Computed values

Crystal & Space group & Case & Functional & Remark & Result \\
\hline
SrCa₂O₃ & P3̄m1 & - & PBEsol+D3(BJ) & - & calculated band gap 3.37 eV \\
CaPdAu4 & F-43m & - & hybrid DFT (HSE06) & - & average volume per atom 19.5 Å^3/atom \\
Ru5Pt3 & P-6m2 & - & PET-OMAD-S (machine-learned potential) & without LO-TO splitting & highest phonon wavenumber at q = 0 (without LO–TO splitting) 266 cm^-1 \\
CaNi2PtAl2 & Cmmm & - & hybrid DFT (HSE06) & - & longitudinal sound velocity vl (polycrystalline) 5.586 km/s; vt (polycrystal) 3.260 km/s; Debye temperature from elastic constants 429.4 K \\
CsRhS₂ & R3̄m & - & PBEsol+DMFT & - & calculated band gap 1.38 eV \\
BaGa3Cd & I4mm & - & PET-OMAD-S (machine-learned potential) & - & C44 23.61 GPa; Poisson's ratio from the Hill-averaged bulk and shear moduli 0.318; longitudinal sound velocity vl (polycrystalline) 3.268 km/s; vt (polycrystal) 1.690 km/s; Debye temperature from elastic constants 197.5 K \\
Ga2Al4N3P3 & Cm & - & PBE0 & - & calculated band gap 1.74 eV \\
MoHfTaC₃ & Imm2 & - & MS-B86bl & - & calculated band gap 0.00 eV \\
PdNi2InSb & P3m1 & at 10 GPa & r2SCAN+rVV10 & - & DOS near EF (about ±0.2 eV) 0.463 states/eV per atom \\
Cs3RbTe2 & P-4m2 & +0.75% biaxial strain in the (001) plane & hybrid DFT (HSE06) & - & average volume per atom 58.6 Å^3/atom \\
La₂Mn₂O₃S₂ & I4/mmm & - & DFT (r2SCAN) & not the ground state & net magnetic moment μ 1.11 μB per atom \\
NiCo₃ & Pmmm & - & BLYP & - & DOS near EF (about ±0.2 eV) 1.162 states/eV per atom; avg. Fermi velocity vF 2.755 10⁵ m/s; spin polarisation in the vicinity of the Fermi level -75.79 %; largest atomic spin magnetic moment 1.629 μB \\
V₂RhC & P6₃/mmc & - & DFT (r2SCAN) & - & ΔHf -0.58 eV per atom \\
BaTcN3 & Cmcm & - & DFT (LDA) & doubtful: the average over energy may be far from the value at the Fermi level itself, and can even change the other way & DOS near EF (about ±0.2 eV) 0.362 states/eV per atom \\
SrCuNiP₂ & I4̄m2 & - & DFT (PBEsol) & - & lowest ω_opt(Γ) (< 0 if imaginary) 97.48 cm^-1; phonon resistivity ρph perpendicular to c at T = 300 K 18.12 micro-ohm cm; ρc (phonon-limited, 300 K) 16.81 micro-ohm cm; electron-phonon coupling strength λ 0.250; electronic mean free path ℓ at 300 K 10.69 nm \\
Zr₄RuCu & Cmmm & - & hybrid DFT (HSE06) & - & calculated band gap 0.00 eV \\
Mo₂RuIr₅Al₄ & I4/mmm & +1.6% uniaxial strain along [100], other dimensions held & BEEF-vdW & - & DOS near EF (about ±0.4 eV) 0.333 states/eV per atom \\
AlBN₂ & Cm & - & rev-vdW-DF2 & - & lattice parameter along the a axis 11.34 Å; cell parameter along the b axis 2.675 Å; c lattice constant 4.910 Å; mass per unit volume 3.114 g/cc; mean distance to the closest neighbouring atom 1.592 Å; conventional unit cell angle β 109.5 ° \\
Cu₂CoSnS₄ & I4̄2m & - & DFT (PBEsol) & not the ground state & DOS near EF (about ±0.2 eV) 0.481 states/eV per atom; spin polarisation in the vicinity of the Fermi level -48.07 %; largest atomic spin magnetic moment 1.817 μB \\
Cs₃Au₃P₂ & R3̄m & - & rev-vdW-DF2 & without LO-TO splitting & highest phonon wavenumber at q = 0 (without LO–TO splitting) 306 cm^-1 \\
Nb₂AlSiGe & Imm2 & - & DFT (PBEsol) & without LO-TO splitting & highest phonon wavenumber at q = 0 (without LO–TO splitting) 436 cm^-1 \\
ZrCl₄ & I4̄2m & at 8 GPa & DFT (LDA) & - & lowest ω_opt(Γ) (< 0 if imaginary) 71.61 cm^-1 \\
Ta₅Nb₂ & R3̄m & - & WC & - & DOS near EF (about ±0.2 eV) 1.393 states/eV per atom \\
AgIn₂S₃I & Cm & - & hybrid DFT (HSE06) & - & ⟨dNN⟩ (In site, 4-fold coordination) 2.515 Å \\